DFT results

With r2SCAN+rVV10, we obtain for an Y2MgOs(210) slab [Fm-3m, No. 225] a surface formation energy of 1.23 J/m².
With r2SCAN, we obtain for NaSrLaF6 [P3, No. 143] a formation energy from the elements of -4.09 eV/atom.
With r2SCAN, we obtain for a CaDySi(201) slab [Pnma, No. 62] a work function of 2.90 eV.
Calculations on Mg2HfPd2 [I4/mmm, No. 139] with r2SCAN yield a density of 8.16 g cm⁻³, an energy relative to competing phases of 18 meV per atom, a cohesive energy Ec of 4.19 eV/atom and a density of states at the Fermi energy of 0.27 per eV per atom.
With HSE06 multiphonon and radiative capture coefficients in Shockley-Read-Hall statistics, we obtain for the Sr defect in Ga18In18N36 (layer thickness 4 nm) a log10 of the nonradiative SRH lifetime of -8.83 s.
Calculations on LaCuZnAs2 [P3m1, No. 156] with r2SCAN yield a net magnetization of 0.00 μB/atom.
Calculations on Hg in Al12Ga20In4N36 with HSE06 momentum matrix elements and transition energies yield a radiative electron capture coefficient of 0.478 10⁻¹³ cm³/s.
Calculations on WSe2–40% WS2 solid solution with 10^19.5 cm⁻³ Nb doping, grown at 700 °C (anion share 0.8) with VASP (PBEsol) (remark: an upper limit) yield a decimal logarithm of the compensation charge density in cm⁻³ of 12.
Calculations on Si: silicon with 2 Pd and 1 H added, in charge state −1, structure 8fac2b with our DFT code (PBEsol) yield an energy relative to the starting structure of 0.21 eV.
With r2SCAN, we obtain for KInO2 [R-3m, No. 166] a formation energy from the elements of -1.82 eV/atom.
With r2SCAN, we obtain for NaBaVO4 [P3m1, No. 156] a formation energy from the elements of -2.82 eV/atom.
Calculations on jadeite (NaAlSi2O6) [C2/c] with r2SCAN yield a formation energy from the elements of -3.01 eV/atom. Experimentally, it has a formation enthalpy of -3030.9 kJ/mol, or -3.1413 eV/atom (jadeite, 298 K).